Simulation summary

Within SG4, a Pt atom occupying a Pd lattice site (6-fold site) in Pd7ZnAs2Te2 (C2/m) (1/28 substitution) is found to have a N(E) within ~0.4 eV of E_F of 0.447 states/eV per atom.
Within DFT (r2SCAN), a (1 0 0)-oriented SrAu2SnS4 surface (I222) (6.5 Å thick film) is found to have a γ_surf of 0.35 J/m².
A thin (100)-oriented layer of YZnGa3 (approx. thickness 8 Å, In instead of the outermost Ga) was studied in hybrid DFT (HSE06), where its N(E) within ~0.2 eV of E_F equals 0.294 states/eV per atom.
Within hybrid DFT (HSE06), BeZnS2 (Pmn2_1) is found to have a calculated energy band gap of 3.87 eV.
Within TPSSh, β-TaNO is found to have a calculated largest energy gap near the Fermi level of 2.724 eV and a calculated occupied-unoccupied gap of 2.724 eV. As measured, TaNO (P21/c) has a band gap of 2.4 eV.
a (11-20)-oriented La2PTe surface (R3m) (8.5 Å thick film) was studied in r2SCAN+SOC, where its E_vac − E_F equals 2.75 eV.
Within DFT (r2SCAN), In2AlP2As (Cm) is found to have an a-axis lattice constant of 15.30 Å, a b of 4.097 Å and a c of 9.789 Å.
A neutral P vacancy defect (site 1 of 2) in sodium calcium pyrophosphate (P-1) (pure-element reservoirs, 48-atom supercell) was studied in DFT (PBEsol), where its energy of formation equals 15.39 eV.
WRu3CoSi5 (P4mm) was studied in PET-OMat-S (machine-learned potential), where its frequency of the lowest Γ-point optical mode (negative values denote imaginary frequencies) equals 58.79 cm-1.
BaO3 (Aea2) was studied in hybrid DFT (HSE06), where its atomic volume equals 17.0 A^3/atom.
A neutral Ni-on-Cu antisite (14-fold site) in YNi4Cu8 (C2/m) (26-atom cell) was studied in DFT (PBEsol), where its N(E) within ~0.4 eV of E_F equals 0.671 states/eV per atom.
Within HISS, a (1 0 1)-oriented Ti3Nb2Ru5 surface (P4/mmm) (12.0 Å thick film) is found to have a calculated energy band gap of 0.00 eV.